HSE06 hybrid DFT gives a 2D slab of PtZrTiS6 (+1.5% in-plane biaxial strain) a valence band maximum below the vacuum level of 6.89 eV.

SevenNet-l3i5 (machine-learned potential) gives orthorhombic Hf2GeSiO8 (space group Cmm2, no. 35) (remark: without LO-TO splitting) an ω_max(Γ) of 824 cm⁻¹.